{"formula": "rhombohedral RbScS2", "sg": "R-3m, #166", "case": "using the RbYS2 cell parameters", "xc": "PBEsol", "lowest optical phonon at the zone centre (negative if imaginary) [cm⁻¹]": 70.43}
{"formula": "Cs3RbAs4H4", "sg": "P1", "case": "at 3 GPa", "xc": "r2SCAN", "lowest optical phonon at the zone centre (negative if imaginary) [cm⁻¹]": 45.23}
{"formula": "tetragonal SrNiRuGe2", "sg": "I-4m2, #119", "case": "under biaxial strain of +3% in the (001) plane", "xc": "MACE-MPA-0 (machine-learned potential)", "lowest optical phonon at the zone centre (negative if imaginary) [cm⁻¹]": 101.7}
{"formula": "orthorhombic YNiSi2", "sg": "Amm2, #38", "xc": "r2SCAN", "lowest optical phonon at the zone centre (negative if imaginary) [cm⁻¹]": 18.51}
{"formula": "tetragonal Sc4HfTiIn6", "sg": "I4/mmm, #139", "case": "under biaxial strain of +2.25% in the (001) plane", "xc": "r2SCAN", "lowest optical phonon at the zone centre (negative if imaginary) [cm⁻¹]": 66.08}
{"formula": "hexagonal SrAgBi", "sg": "P6_3mc, #186", "xc": "r2SCAN", "lowest optical phonon at the zone centre (negative if imaginary) [cm⁻¹]": 20.29}
{"formula": "orthorhombic Y2InGaN4", "sg": "Amm2, #38", "xc": "PBEsol", "lowest optical phonon at the zone centre (negative if imaginary) [cm⁻¹]": 66.64}
{"formula": "tetragonal zircon BiVO4", "case": "-0.8% uniaxial strain parallel to [100]", "xc": "HSE06", "lowest optical phonon at the zone centre (negative if imaginary) [cm⁻¹]": 54.87}
{"formula": "tetragonal Sc2PN", "sg": "P4/mmm, #123", "xc": "HSE06", "lowest optical phonon at the zone centre (negative if imaginary) [cm⁻¹]": -205.7}
{"formula": "tetragonal BaMgZnGa2", "sg": "I-4m2, #119", "case": "-1% uniaxial strain parallel to [110]", "xc": "MACE-MPA-0 (machine-learned potential)", "lowest optical phonon at the zone centre (negative if imaginary) [cm⁻¹]": 70.75}
{"formula": "Ru2O5", "sg": "C2/m", "xc": "PBEsol", "lowest optical phonon at the zone centre (negative if imaginary) [cm⁻¹]": 171.9}
{"formula": "rhombohedral Ga7N2P2As3", "sg": "R3m, #160", "case": "under biaxial strain of +1.5% in the (0001) plane", "xc": "PBEsol", "lowest optical phonon at the zone centre (negative if imaginary) [cm⁻¹]": 37.33}